DFT results

## monteponite (CdO)
DFT (LDA) results
remark: doubtful: it includes the strain energy of another functional's geometry
energy difference ΔE with respect to the zincblende phase: -87.42 meV atom⁻¹

## hexagonal GaP
DFT-PBEsol results
energy difference ΔE with respect to the zincblende phase: 8.72 meV atom⁻¹

## BP in Fm-3m
PET-OMat-S (machine-learned potential) results
energy difference ΔE with respect to the zincblende phase: 1034 meV atom⁻¹

## aluminum antimonide (AlSb) in Pa-3
PET-MAD-S 1.6 (machine-learned potential) results
energy difference ΔE with respect to the zincblende phase: 136.9 meV atom⁻¹

## zinc selenide (ZnSe) in P63/mmc
LDA (VWN) results
remark: doubtful: it includes the strain energy of another functional's geometry
energy difference ΔE with respect to the zincblende phase: 279.5 meV atom⁻¹

## wurtzite GaSb
DFT-PBEsol results
remark: doubtful: it includes the strain energy of another functional's geometry
energy difference ΔE with respect to the zincblende phase: 9.96 meV atom⁻¹

## rock-salt CdS
TPSS results
remark: doubtful: it includes the strain energy of another functional's geometry
energy difference ΔE with respect to the zincblende phase: 62.05 meV atom⁻¹

## beryllium telluride (BeTe) in Fm-3m
PET-MAD-S 1.6 (machine-learned potential) results
energy difference ΔE with respect to the zincblende phase: 546.4 meV atom⁻¹

## 6H-SiC in P63mc, started as P63mc
PBEsol+D3(BJ) results
energy difference ΔE with respect to the zincblende phase: -1.17 meV atom⁻¹

## wurtzite AlAs in P63mc
DFT-PBEsol results
energy difference ΔE with respect to the zincblende phase: 4.70 meV atom⁻¹

## NiAs-type MgSe
DFT-PBE results
energy difference ΔE with respect to the zincblende phase: -4.75 meV atom⁻¹

## wurtzite GaAs
DFT-PBE results
remark: doubtful: it includes the strain energy of another functional's geometry
energy difference ΔE with respect to the zincblende phase: 12.48 meV atom⁻¹